First-principles data

Ti2CaSrO6 in No. 99, biaxial ε_∥ = +2.4%, (001) plane | GGA-PBEsol (remark: doubtful) | mean NN distance 2.065 Å | smallest first-neighbour distance of strontium 2.697 Å | longest Sr–neighbour distance in the first coordination sphere 2.864 Å
cubic double perovskite BYNO, biaxial ε_∥ = +2%, (111) plane | rev-vdW-DF2 | strain-induced change in total energy 9.834 meV per atom | mean biaxial stress (tension positive) 5.016 GPa
molybdenum(VI) oxide in No. 221 | GGA-PBE | frequency of the lowest Γ-point optical mode (negative values denote imaginary frequencies) -400.4 cm^-1
Sn3SiC2 in No. 156, at 4 GPa | rVV10 | length of lattice vector a 3.260 Å | length of lattice vector c 12.04 Å | crystal density 6.117 g/cm³ | mean NN distance 2.136 Å | smallest first-neighbour distance of silicon 2.017 Å | longest Si–neighbour distance in the first coordination sphere 2.017 Å
Ru3YSi2 in No. 191 | PW91 | average DOS within approximately ±0.2 eV of the Fermi level 0.899 states/eV per atom
Sn4Ge3 in No. 12, at 8 GPa | GGA-PBE | length of lattice vector a 12.85 Å | unit-cell edge length b 4.185 Å | length of lattice vector c 6.647 Å | crystal density 7.296 g/cm³ | mean NN distance 2.797 Å | smallest first-neighbour distance of germanium 2.692 Å
Ga2PdLu in No. 65, at the lattice parameters of LaPdGa2 | r²SCAN | average DOS within approximately ±0.2 eV of the Fermi level 0.439 states/eV per atom
MoTiSi4 in No. 38, +3% biaxial strain in (001), no Poisson relaxation | LDA | average DOS within approximately ±0.2 eV of the Fermi level 0.708 states/eV per atom